Compound; Space group; Method; Enthalpy of mixing ΔH_mix from the P42/mnm end members SiO2 and HfO2 [meV atom⁻¹]
Hf3SiO8; #71; DFT-LDA; 102.2